DFT results

Compound	Space group	Method	Result
In2Na2Cs8OS7	P1	derived from HSE06, and from the study of self-trapping (r2SCAN+rVV10, with the carrier's self-interaction removed), with any spin-orbit correction	calculated conduction band minimum relative to the small hole polaron level, with any spin-orbit correction to Eg 2.30 eV
MoO3	P63	r²SCAN	G-modulus 38 GPa; Young's modulus E 88 GPa